Calculated properties

rev-vdW-DF2 + harmonic transition-state theory gives near-surface C diffusion into the Al-terminated Al3Ti(110) slab (from the most stable adsorbed state of C to its most stable absorbed state at depth ≤ 2.15 Å, at 1.4 atoms/nm²) (remark: not checked against measurements) a log₁₀(k/s⁻¹) at 200 °C of 8.4, a log₁₀(k/s⁻¹) at 300 °C of 9.2 and a log₁₀(k/s⁻¹) at 400 °C of 9.8. rev-vdW-DF2 + harmonic transition-state theory gives outward diffusion of F at the Mo(111) surface (1.9 F atoms/nm², from its most stable site 2.15 to 4.3 Å deep to that up to 2.15 Å deep) (remark: not checked against measurements) a log₁₀(k/s⁻¹) at 200 °C of 9.3, a log₁₀(k/s⁻¹) at 300 °C of 10.0 and a log₁₀(k/s⁻¹) at 400 °C of 10.4. RPBE + harmonic transition-state theory on rescaled rev-vdW-DF2 geometries and vibrations gives inward diffusion of Si at the N-terminated ε-TaN(10-11) surface (1.2 Si nm⁻², incorporation from the most stable surface site into the most stable subsurface site (2.15–4.3 Å deep)) (remark: not checked against measurements; the saddle leads to a state with a displaced host atom) a log₁₀(k/s⁻¹) at 200 °C of -74.3, a log₁₀(k/s⁻¹) at 300 °C of -59.3 and a log₁₀(k/s⁻¹) at 400 °C of -48.6. rev-vdW-DF2 + harmonic transition-state theory gives O diffusion toward the bulk at the Si/Ti-terminated (131) face of TiSi2 in the C54 phase (axes a < b < c, the most weakly bound atom of an adsorbed layer of 9.5 O atoms/nm² (7 per cell), with the others left on the surface, from its most stable site on the surface to that up to 2.15 Å deep) (remark: not checked against measurements) a log₁₀(k/s⁻¹) at 200 °C of 2.2, a log₁₀(k/s⁻¹) at 300 °C of 4.1 and a log₁₀(k/s⁻¹) at 400 °C of 5.4. BEEF-vdW + harmonic transition-state theory on rescaled rev-vdW-DF2 geometries and vibrations gives subsurface O migration toward the (10-11) surface of Ru (adsorbate density 10.6 O nm⁻² (7/cell), subsurface-to-surface path of the weakest-bound atom between its lowest-energy sites, initial depth up to 2.15 Å, remaining adsorbates on the surface) (remark: not checked against measurements; a host atom moved far off its site) a log₁₀(k/s⁻¹) at 200 °C of 10.0, a log₁₀(k/s⁻¹) at 300 °C of 10.5 and a log₁₀(k/s⁻¹) at 400 °C of 10.9. transition-state theory on r2SCAN+rVV10 gives the reaction Ge-Ge + H2 → Ge-H + H-Ge of one molecule with one Ge-Ge bond in GeSe (amorphous) (at one 2.5 Å bond picked for a low product, with the attacked Ge bonded to 3 Se and 1 Ge, and the leaving Ge to 4 Ge at angles of 82°, 107° and 112° to the bond) (remark: not checked against measurements; a learned potential made the glass; may be several orders of magnitude too high; no tunnelling or back reaction) an intrinsic rate constant at 25 °C with the molecule in place at the bond (log10 of the value in s⁻¹) of -12.1 and a log10 of the reaction rate per bond in s⁻¹ at 25 °C, in equilibrium with the gas at 1 bar of -25.1. transition-state theory on r2SCAN+rVV10 gives the reaction Si-O + NH3 → Si-NH2 + H-O of one molecule with one Si-O bond in CaMgSi2O6 (amorphous) (at one 1.62 Å bond picked for a low transition state, with the attacked Si bonded to 4 O, and the leaving O to 1 Si, 2 Mg and 1 Ca at angles of 77°, 96° and 147° to the bond) (remark: not checked against measurements; a learned potential made the glass; other bonds change too; the search is unsure in glasses with a metal; the highest of 3 saddles; includes the molecule's move from another atom, where it may react more easily; rough, as the saddle's unstable mode wasn't resolved; the attacked bond doesn't fully break; no tunnelling or back reaction) an intrinsic rate constant at 400 °C with the molecule in place at the bond (log10 of the value in s⁻¹) of 1.9 and an intrinsic rate constant at 900 °C with the molecule in place at the bond (log10 of the value in s⁻¹) of 6.7. rev-vdW-DF2 + harmonic transition-state theory gives inward diffusion of N at the Al/Ir-terminated IrAl(110) surface (the most weakly bound atom of an adsorbed layer of 5.9 N atoms/nm² (3 per cell), with the others left on the surface, from its most stable site on the surface to that up to 2.15 Å deep) (remark: not checked against measurements; the layer reconstructs the surface, and other reconstructions may be lower; metastable, as a structure with two adatoms bonded lies lower; a lower route may have been missed; the saddle leads to a state with another adatom moved) a log₁₀(k/s⁻¹) at 200 °C of -6.1, a log₁₀(k/s⁻¹) at 300 °C of -2.8 and a log₁₀(k/s⁻¹) at 400 °C of -0.4. rev-vdW-DF2 + harmonic transition-state theory gives near-surface O diffusion into the Al-terminated RuAl(100) slab (most weakly bound O adatom at a coverage of 9.8 atoms/nm² (7 per cell), the rest remaining adsorbed, from its most stable surface site to its most stable subsurface site within 2.15 Å of the surface) (remark: not checked against measurements; the layer reconstructs the surface, and other reconstructions may be lower; a whole plane shifted sideways, so it may depend on the slab's size; rough, as the saddle is mainly a motion of other atoms; the saddle leads to a state with another adatom moved) a log₁₀(k/s⁻¹) at 200 °C of 1.7, a log₁₀(k/s⁻¹) at 300 °C of 3.7 and a log₁₀(k/s⁻¹) at 400 °C of 5.1. transition-state theory on r2SCAN+rVV10 predicts that the reaction Al-O + NH3 → Al-NH2 + H-O of one molecule with one Al-O bond in Al3O3N (amorphous) (one typical 1.86 Å Al–O bond, bonded neighbours: 5 O and 1 N for the target Al, 3 Al for the outgoing O, whose back-bonds lie at 129° and 140° to the bond) (remark: not checked against measurements; a learned potential made the glass; other bonds change too; the search is unsure in glasses with a metal; rough, as the saddle's unstable mode wasn't resolved; no tunnelling or back reaction) has an intrinsic rate constant at 400 °C with the molecule in place at the bond (log10 of the value in s⁻¹) of 3.4 and an intrinsic rate constant at 900 °C with the molecule in place at the bond (log10 of the value in s⁻¹) of 7.3. rev-vdW-DF2 + harmonic transition-state theory gives indiffusion of atomic boron at the nickel/silicon-terminated NiSi(010) surface (axis setting b < a < c, 1.7 B atoms nm⁻², from the most stable adsorption site to that in the 0–2.15 Å depth window) (remark: not checked against measurements) a log₁₀(k/s⁻¹) at 200 °C of 0.0, a log₁₀(k/s⁻¹) at 300 °C of 2.3 and a log₁₀(k/s⁻¹) at 400 °C of 3.9. transition-state theory on r2SCAN+rVV10 predicts that the reaction Hf-O + NH3 → Hf-NH2 + H-O of one molecule with one Hf-O bond in HfAl2O5 (amorphous) (one bond chosen for product stability, 1.96 Å long, coordination 6 O at the attacked Hf and 2 Hf at the leaving O, angle at that O 139°) (remark: not checked against measurements; a learned potential made the glass; other bonds change too; may be several orders of magnitude too high; the search is unsure in glasses with a metal; includes the molecule's move from another atom, where it may react more easily; leaves out any barrier to the bond's final parting; no tunnelling or back reaction) has an intrinsic rate constant at 25 °C with the molecule in place at the bond (log10 of the value in s⁻¹) of -2.2. r2SCAN+rVV10 + harmonic transition-state theory on rescaled rev-vdW-DF2 geometries and vibrations gives outward diffusion of F at the Si-terminated tetragonal MoSi2(112) surface (the most weakly bound atom of an adsorbed layer of 4.8 F atoms/nm² (4 per cell), with the others left on the surface, from its most stable site up to 2.15 Å deep to that on the surface) (remark: not checked against measurements; a host atom moved far off its site; the highest saddle may be that of a move along the surface; the saddle leads to a state with a displaced host atom) a log₁₀(k/s⁻¹) at 200 °C of -1.1, a log₁₀(k/s⁻¹) at 300 °C of 1.5 and a log₁₀(k/s⁻¹) at 400 °C of 3.3.